Computed values

Calculations on H diffusion toward the bulk at the Mo(111) surface (hydrogen at 1.9 atoms per nm², moving from its lowest energy minimum at depths up to 2.15 Å to its lowest at depths of 2.15 to 4.3 Å) with BEEF-vdW on rescaled rev-vdW-DF2 geometries (remark: the same calculation in rev-vdW-DF2 missed its lab check) yield an effective barrier for the overall process, ZPE not included of 0.21 eV.
With r2SCAN+rVV10, we obtain for the reaction O-H* + MoOCl4 → O-MoOCl3* + HCl (first ligand exchange) on hydroxylated monoclinic HfO2(-111), with 2.3 terminal OH and 2.3 bridging OH per nm² (1.31 nm² cell) (remark: not checked against measurements; a surface atom is also pulled from its site) a reaction energy for the lowest-energy site found, between separated reactants and separated products of -1.74 eV.
Calculations on an ordered monolayer of the phosphonic acid C11H26NO3P (R-PO(OH)2 → RPO3H* + H*, R = 11-aminoundecyl, H* on a surface anion) on pristine (101) face of TiO$_2$ in the anatase structure (coverage 3.45 molecules nm⁻², 2 per surface cell) with rev-vdW-DF2 (remark: this kind of calculation missed its lab check) yield a z$_{max}$(molecules) − z$_{max}$(uncoated surface), excluding H atoms of 11.9 angstrom.
Calculations on an N atom (in C4H13N2Si; bonded to 2 C and Si, and to Ga of the surface) of reacted SiH(NMe2)3 (split into C4H13N2Si (on Ga and N) and C2H6N (on Ga)) on bare GaN(10-10) (coverage 1.01 per nm²) with r2SCAN on r2SCAN+rVV10 geometries (remark: other products may be lower) yield a Q$_{Bader}$ of N (ground state) of -1.44 e, a final-state Bader charge of N, including the core-hole charge of -1.29 e and a screening electrons gained by the adsorbate with the core hole (Bader count, which overstates charge transfer) of 0.24.
With r2SCAN on HSE06 geometries, we obtain for Ga on Al's site next to Zn on Al's site in α-Al2O3 (space group R-3c) (charge 0, spin 1/2, about C1 symmetry, nucleus: O with 2 Al at 1.81 to 1.89 Å, 1 Zn at 1.91 Å and 1 Ga at 2.01 Å, 4.1 Å from the atom with the most spin) (remark: HSE06, which gave the structure, may spread the hole too far) a quadrupolar coupling constant χ of oxygen-17 of 2.58 MHz and an atomic spin population (Voronoi partitioning) of 0.089 electrons.
With DD-PBE0 on HSE06 geometries, we obtain for Mg on Zn's site next to W on In's site in InGaZnO4 (space group P2/m) (Ga and Zn ordered in rows, charge +1, spin 1, on the In site with 6 O at a mean 2.19 Å, about C1 symmetry, nucleus: W with 6 O at 2.02 to 2.12 Å, part of the defect and with the most spin) (remark: transition-metal guests' couplings missed their lab check; sensitive to the k-mesh; rough, as it's sensitive to the k-mesh; the orbital term is left out, and may be large; the isotropic part lacks core polarization) a b(¹⁸³W) (hyperfine tensor with A∥ = a + 2b) of 16.8 MHz.
Calculations on MgZnO$_2$ (Pmc2₁) with 12.5% Ce substitution for Mg (2.6×10²¹ cm⁻³) (ordered alloy phase, periodic dopants in the neutral charge state, undoped r2SCAN lattice vectors, spin-orbit effects omitted) with HSE06 on r2SCAN geometries (remark: not checked against measurements; unreliable, as the coarse k-mesh may polarize the carriers falsely) yield a mag. moment/dopant of 1.02 Bohr magnetons, a Ce local moment of 0.93 Bohr magnetons and a mag. moment on the atoms bonded to Ce of -0.03 Bohr magnetons.
With ωB97X-D3(BJ), we obtain for gaseous Rh(HCOO)F5 (remark: a species has a lower, rearranged form) a total dipole moment of 6.08 D.
With r²SCAN, we obtain for a Ga atom (bonded to 4 O at 1.79 to 1.87 Å) in amorphous In-Ga oxide (In:Ga = 1:2) (defect-free, quenched sample 4) (remark: such values missed their lab check; a learned potential made the glass) a gallium-71 quadrupolar coupling C_Q of -18.9 MHz and an EFG tensor asymmetry of 0.69.
Calculations on an In atom (neighbours O at 2.07, 2.07, 2.08, 2.13 and 2.23 Å; nearest metal Zn at 3.25 Å; 2.8 Å from the defect) at interstitial H (charge +1; as a hydroxyl; nearest metals Zn at 2.3 Å, In at 2.6 Å, In at 2.7 Å, In at 2.8 Å and In at 3.0 Å) in non-crystalline In-Zn oxide of metal composition In:Zn = 2:1 with r2SCAN ΔSCF (remark: not checked against measurements; a learned potential made the glass; without the cell's charged background, about 0.2 eV higher per unit of positive charge) yield an E$_B$(In 3d) − ⟨E$_B$(In 3d, defect-free film)⟩ of -0.10 eV.
Calculations on the elementary step Ir(hfac)(CO)$_2$* → Ir(CF$_3$C(O)CC(CF$_3$)O)(CO)$_2$* + H* on B-precovered Ir(211) (2.2 B/nm²) (1.82 nm² cell, hfac: hexafluoroacetylacetonate) with rev-vdW-DF2 (remark: this method missed its lab check on clean surfaces' barriers; it binds differently on the clean surface) yield a coverage-induced shift of the transition-state energy from its clean-surface value, both relative to the gas phase of 0.41 eV.
Calculations on bulk body-centred tetragonal (P42/mnm) ZnO with LDA on r2SCAN+rVV10 geometries (remark: not checked against measurements) yield an energy difference ΔE relative to the bulk P63mc wurtzite polymorph of 73.0 meV per cation.
Calculations on an H atom (neighbours Ga at 1.63 Å (which has 4 O), Ga at 1.81 Å (4 O); nearest O at 2.31 and 2.47 Å) at an O vacancy with one H 2.1 Å away (charge -1; as H on metal; the missing O was bonded to 3 Ga; the metals nearest to the vacant site are Ga at 1.5 Å, Ga at 1.7 Å, Ga at 2.5 Å, Ga at 3.5 Å and Zn at 3.5 Å) in non-crystalline Ga-Zn oxide of metal composition Ga:Zn = 5:1 with HSE06 on r2SCAN geometries (remark: such values missed their lab check, which had only other elements; a learned potential made the glass; metals trap two of the electrons) yield a ²H QCC (C_Q) of 0.074 MHz and an EFG tensor asymmetry of 0.35.
Calculations on a Rh interstitial in beta-silicon nitride (space group P6$_3$/m) (charge -2, spin 1/2, about C3h symmetry, nucleus: Si with 4 N at 1.72 to 1.74 Å, 6.05 Å from the atom with the most spin, mean of 6 alike) with HSE (remark: this charge is never the stable one; the isotropic part lacks core polarization) yield a Si-29 contact hyperfine constant of -2.81 MHz and an anisotropic ²⁹Si hyperfine constant b (A∥ = a + 2b) of -0.05 MHz.
With r²SCAN, we obtain for a Si dangling bond (backed by three O) near the interface of SiO2 on Si(001) (model 4) (3.8 Å into the amorphous SiO2 from interface 1, total charge +1, reaction: Si-H + H on an anion → bare Si + H2) (remark: one path at one site in one model; the bonds that change differ from those named; the reactants have a lower arrangement; the same calculation in HSE06 missed its lab check) an E(initial) w.r.t. isolated neutral DB + gas-phase H$_2$ + hole at E$_{VBM}$(Si) of -0.58 eV.
With ωB97M-V/C-PCM//B3LYP-D4 with no outer waters, we obtain for the aqueous reaction [TaO(OH)$_4$(H$_2$O)]⁻ + C$_6$H$_6$O$_3$ → [TaO(C$_6$H$_5$O$_3$)(OH)$_3$]⁻ + 2 H$_2$O (ligand, in any protonation state: maltolate) (remark: not checked against measurements, and ωB97M-V/SMD's mean absolute error on binding constants is 9.3 log units) a log K at 25 °C of 8.2.
Calculations on Mn on B's site in BN (space group F-43m) (charge -1, spin 5/2, about Td symmetry, nucleus: B with 4 N at 1.56 to 1.57 Å, 4.44 Å from the atom with the most spin, mean of 12 alike) with HSE (remark: in a test radical the isotropic part was over 25% off the all-electron value) yield a smallest-magnitude principal value of the ¹¹B hyperfine tensor of -0.28 MHz, a principal ¹¹B hyperfine coupling constant with the second-largest absolute value of -0.32 MHz, a boron-11 HFC principal value (largest in magnitude) of 0.53 MHz and a part of the ¹¹B hyperfine constant a$_{iso}$ due to core-electron spin polarization of 0.01 MHz.
Calculations on a lone Mn ad-atom directly on InAs(110), with no layer in between with r2SCAN+rVV10 (remark: this method missed its lab check on metal adatoms; a lower site may have been missed; one such structure, met by chance) yield an adsorption energy of the atom from vacuum, after it has incorporated into or reconstructed the surface of -2.794 eV.
Calculations on the reaction Ru(C6H6)(tmm)* → Ru(CH2C(CH)CH2)(C6H6)* + H* on Ru(0001) precovered with 7.5 NH per nm² (1.59 nm² cell, tmm: trimethylenemethane) with RPBE//rev-vdW-DF2 (remark: the layer has a lower arrangement that the search missed; the reactant is unbound in this method, so this means little) yield an E$_a$ from the adsorbed reactant of 0.53 eV.
With ωB97M-V/SMD//B3LYP-D4, we obtain for Si–O bond cleavage in Si(OSiH$_3$)$_2$(OH)-OH (a cluster model of SiO$_2$) by aqueous F⁻ in the presence of NH$_4$⁺ (associative route in 1 M pre-associated etchant with 3 extra explicit solvent waters) (remark: this method missed its lab check) an electronic energy of the third transition state (Si–O bond breaking with hydrogen transfer) with respect to the isolated reactants of -8.8 kJ mol⁻¹ and an E$_{elec}$(PC) rel. to isolated reactants of -45.5 kJ mol⁻¹.
Calculations on a C atom (in C3H8AlO2; bonded to 3 H and C; one of 2 alike) of the adsorbed product of the step O-AlMe(OiPr)* + H2O → O-Al(OH)(OiPr)* + CH4 (earlier: AlMe2(OiPr) monomer binds at O-H and loses Me as CH4) on amorphous Ta$_2$O$_5$ with 4.7 OH groups/nm² (coverage 0.79 × 10¹⁴ cm⁻²) with HSE06 ΔSCF on r2SCAN+rVV10 geometries (remark: not checked against measurements; one small patch, and a learned potential made the glass; the surface is metastable, as it has a lower form; the product may have lower forms) yield a carbon 1s core-electron binding energy shift (ΔCEBE) relative to C bonded to 3 H and one C in gaseous (CH3)2AlOCH(CH3)2 of -1.10 eV.
With r2SCAN ΔSCF on r2SCAN+rVV10 geometries, we obtain for a surface In atom (bonded to 3 P, and to Cl of the adsorbate; 0.2 Å below the adsorbate-free surface's top heavy atom) beside reacted SiH2Cl2 (split into ClH2Si (on P) and Cl (on In)) on bare InP(110) (coverage 0.68 per nm²) (remark: its lab check passed, but had no case like this; other products may be lower) an In 3d5/2 binding energy shift relative to the substrate peak of 0.08 eV, an In 3d5/2 CLS in the initial-state approximation, relative to the substrate peak of -0.23 eV and a final-state (screening) contribution to the In 3d5/2 binding energy shift from the substrate line of 0.31 eV.
With r²SCAN, we obtain for Sn replacing Ga paired with N replacing O in beta-gallium(III) oxide (space group C2/m) (minimum-energy configuration at every charge state) (remark: the supercell may bias an open shell's anisotropy; not checked against measurements) a formation energy shift per percent of tensile biaxial (001) strain, q = +1, at E$_F$ = E$_V$ of -168 meV/% and a dE_f/dε (uniaxial stress ∥ [100], tensile ε > 0, q = +1, E$_F$ = E$_{VBM}$) of -35 meV/%.
Calculations on InMe3 adsorbed on Ge(111), with one Cl on each top Ge atom (coverage 0.80 per nm², intact) with HSE06-D3//r2SCAN+rVV10 (remark: not checked against measurements) yield an E$_{slab}$+ads − E$_{slab}$ − E$_{ads}$,free of -0.48 eV.
Calculations on the C self-interstitial paired with vanadium replacing Si in 4H-silicon carbide (space group P6$_3$mc) (4H polytype, charge +1, spin 1, on the quasi-cubic site of Si, about C3v symmetry, nucleus: Si with 4 C at 1.85 to 1.96 Å and 1 V at 2.58 Å, 2.58 Å from the atom with the most spin, mean of 3 alike) with PBEsol on HSE06 geometries (remark: the ground state is unsure) yield an atomic spin population (Voronoi partitioning) of 0.025 electrons.
With optB88-vdW//rev-vdW-DF2, we obtain for CH$_3$C(CH$_3$)NCHCHN adsorbed on the Al-terminated NiAl(100) surface (remark: the same calculation in rev-vdW-DF2 missed its lab check) a formation energy E$_f$ with respect to gaseous CH$_4$, NH$_3$ and H$_2$ of 2.83 eV.
With RPBE, we obtain for a missing Al atom paired with an O interstitial in Al$_3$Zr (zirconium trialuminide) (space group I4/mmm) (vacancy on the 4d Al site of the D0₂₃ structure) (remark: not checked against measurements) a formation energy relative to the most stable O site in the extreme Al-rich limit, where a native defect has zero formation energy of 2.69 eV, a formation energy relative to the most stable O site in the extreme Zr-rich limit, where a native defect has zero formation energy of 1.11 eV and a ΔE$_f$ relative to the most stable O site (midpoint chemical potentials) of 1.52 eV.
With PBE0-D3(BJ)//ωB97X-D3(BJ), we obtain for the gas-phase ion-pair formation e⁻ + NbF5(SMe2) → NbF5⁻ + Me2S⁺ + e⁻ (remark: not checked against measurements) an E$_{th}$ (thermochemical, 0 K) of 7.51 eV.
With TASK on r2SCAN+rVV10 geometries, we obtain for ferroelectric orthorhombic (Pca2_1) Hf$_{0.5}$Zr$_{0.5}$O$_2$(001) sandwiched between RuAl(110) electrodes under short-circuit conditions (8 cation planes thick, ordered alloy, CsCl-type RuAl strained to fit the film, abrupt single-domain model, polarization counted from cubic fluorite, with 1/2 O removed and 1/2 N added for each outermost cation at its top interface, polarized away from the top interface) (remark: not checked against measurements) an out-of-plane E-field in the film (negative if depolarizing) of 0.1 MV/cm.
With HISS, we obtain for the •Ge≡Ge3 defect near the HfO$_2$/Ge(001) interface (0.6 Å into the Ge from interface 1, the upper (001) face of Ge against HfO2, total charge 0, reaction: Ge-H → H in one of that atom's back bonds) (remark: one path at one site in one model; the bonds that change differ from those named; not checked against measurements) an energy of the transition state relative to the neutral passivated site alone of 0.74 eV and an energy of the final state relative to the neutral passivated site alone of 0.53 eV.
With HSE, we obtain for Si self-diffusion along the Σ19 (331)[1-10] symmetric tilt grain boundary in diamond-cubic Si (charge 0) (remark: not checked against measurements) an activation energy for Si self-interstitial migration along [1-10] of 0.32 eV and an activation energy for Si self-interstitial migration along [11-6] of 1.44 eV.
Calculations on Ti replacing Zr paired with N replacing O in m-zirconium dioxide (-1 charge state, on the oxygen site with 4 zirconium neighbors between 2.15 and 2.27 Å) with r²SCAN yield a Bader partial charge q on one oxygen atom lying 2.2 Å from the defect center of -1.25 e, an average partial charge from Bader analysis of 2 oxygen atoms 2.3 Å away from the defect center of -1.33 e, a Bader partial charge q on one oxygen atom lying 2.6 Å from the defect center of -1.26 e, a Bader partial charge q on one zirconium atom lying 2.6 Å from the defect center of 2.60 e, a Bader partial charge q on one oxygen atom lying 2.7 Å from the defect center of -1.34 e and a Bader partial charge q on one zirconium atom lying 2.8 Å from the defect center of 2.61 e.